DFT results

buetschliite-type K$_{2}$Mn(SeO$_{3}$)$_{2}$ / r²SCAN+U / second-order elastic constant C$_{11}$ 122 GPa / second-order elastic constant C$_{12}$ 45.8 GPa / second-order elastic constant C$_{13}$ 22.9 GPa / second-order elastic constant C$_{33}$ 79.6 GPa / second-order elastic constant C$_{44}$ 13.8 GPa / second-order elastic constant C$_{14}$ -0.2 GPa
Mg$_{2}$Ag$_{7}$Sn$_{2}$ (space group C2/m, No. 12) / r2SCAN meta-GGA / unscreened free-carrier plasma energy ħω_p 5.63 eV / minimum unscreened ħω_p over polarizations 4.65 eV / lowest plasmon frequency 8.88 eV / −Re(ε)/Im(ε) at a wavelength of 633 nm 0.63 / solar absorptance α$_{s}$ (opaque) 29 % / light transmittance τ$_{v}$ of a 10 nm layer 23 %
Zr$_{3}$Mn$_{2}$Rh (space group P4/mmm, No. 123) / r2SCAN meta-GGA / density of states at the Fermi energy 0.88 per eV per atom
Sc12Ni6P (space group Im-3) / r2SCAN meta-GGA / smallest nickel–nickel separation d$_{min}$ 2.39 Å / minimum scandium–nickel bond distance d$_{min}$ 2.41 Å / minimum scandium–phosphorus bond distance d$_{min}$ 3.13 Å
BaAg$_{2}$GeSe$_{2}$S$_{2}$ (space group C2, No. 5) / r²SCAN+rVV10 / 4d orbital population per Ag atom (occupied states) 9.8 / DOS-weighted average of E − E$_{VBM}$ over occupied Ag 4d states -4.03 eV / 5p orbital population per Ba atom (occupied states) 6.0 / DOS-weighted average of E − E$_{VBM}$ over occupied Ba 5p states -13.42 eV / 4s orbital population per Ge atom (occupied states) 1.2 / DOS-weighted average of E − E$_{VBM}$ over occupied Ge 4s states -10.92 eV
HfFeSi (space group Pnma) / r2SCAN meta-GGA / modulus of rigidity (G) 104 GPa / elastic modulus (E) 259 GPa / ν 0.24 / ρ 9.75 g/cm^3 / bulk modulus −V(∂P/∂V) 166 GPa / universal elastic anisotropy index 0.64
HfTiMnIr (space group F$\bar{4}$3m, No. 216) / r2SCAN meta-GGA / C$_{abs}$/V of a small sphere in water (400–700 nm) 7.3 μm²/μm³ / C$_{abs}$/V of a small sphere in water (700–1350 nm) 2.5 μm²/μm³
KLi$_{2}$Sb$_{3}$S$_{6}$ (space group C2/m, No. 12) / HSE06 hybrid DFT / theoretical minimum vertical gap between the valence and conduction bands 1.57 eV / theoretical fundamental gap including spin–orbit effects 1.09 eV / theoretical E$_{g}$^dir (with SOC) 1.52 eV
DyAsTe (space group Pnma, No. 62) / r2SCAN meta-GGA / electron effective mass m* 0.20 mₑ
MgRh$_{4}$Zn$_{5}$ (space group C2/m, No. 12) / r2SCAN meta-GGA / E$_{form}$ -0.45 eV/atom
InGa$_{2}$Sn$_{2}$ (space group P4/mbm, No. 127) / r2SCAN meta-GGA / In-5s N(E$_{F}$) per eV per In atom 0.15 / In-5p N(E$_{F}$) per eV per In atom 0.41 / Ga-4s N(E$_{F}$) per eV per Ga atom 0.12 / Ga-4p N(E$_{F}$) per eV per Ga atom 0.34 / Sn-5s N(E$_{F}$) per eV per Sn atom 0.099 / Sn-5p N(E$_{F}$) per eV per Sn atom 0.42
RbPbTmCl$_{6}$ (space group P312, No. 149) / r²SCAN+rVV10 (remark: 4f levels left out) / theoretical VBM–CBM gap 4.89 eV